First-principles data

Mg2Hg2RhNi (C2); PET-OMat-S (machine-learned potential); energy of formation -0.19 eV/atom
PdIr7Si4 (I-42m); r²SCAN; energy of formation -0.56 eV/atom
AgLuBaSe₃ (Cmcm); GGA-PBEsol; energy of formation -1.52 eV/atom
InSbTe4 (C2/m); rVV10 (remark: doubtful: it includes the strain energy of another functional's geometry); energy of formation -0.05 eV/atom
RbRhTe2 (R3m); MS1; energy of formation -0.71 eV/atom
PdPt₇ (Fm3̄m); rMS-RPBEl; energy of formation -0.02 eV/atom
Ga₅N₄Sb (Imm2); r²SCAN; energy of formation -0.29 eV/atom
AlGaIn₂Sb₄ (Amm2); PET-OMAD-S (machine-learned potential); energy of formation -0.09 eV/atom
AgYNa₂Br₆ (R3); HSE; energy of formation -1.68 eV/atom
Ca₂CN₂Cl₂ (C2/m); r²SCAN; energy of formation -1.80 eV/atom
GaCu₂Pt (P4/mmm); BLYP; energy of formation -0.24 eV/atom
In₂Pd (Fm3̄m); r²SCAN; energy of formation -0.48 eV/atom
TiSi₂C₃ (Pmm2); r²SCAN; energy of formation -0.23 eV/atom
KPbIrH6 (P3m1); r²SCAN; energy of formation -0.21 eV/atom
GaPS₂Se₂ (P1); GGA-PBEsol; energy of formation -0.34 eV/atom
CaBa₂O₃ (Immm); MACE-MPA-0+D3(BJ) (machine-learned potential); energy of formation -2.80 eV/atom